[r²SCAN+rVV10] lead oxide Pb2O3 (P21/c, #14): calculated minimum direct energy gap = 1.52 eV
[HSE06 hybrid DFT] cesium aluminum antimonide Cs6AlSb3 (P21/m, #11): calculated minimum direct energy gap = 1.41 eV
[HSE06 hybrid DFT] Cu2N2ICl (Pmn21, #31): calculated minimum direct energy gap = 2.75 eV
[HSE06 hybrid DFT] sodium cadmium indium telluride NaCd2InTe4 (I-42m, #121): calculated minimum direct energy gap = 1.69 eV, volumetric mass density = 4.91 g/cm3, energy above the convex hull of competing phases = 13 meV/atom